Simulation summary

1. Hf2Mn2In (No. 65): r2SCAN largest on-site spin moment (sphere-integrated) 3.42 μ_B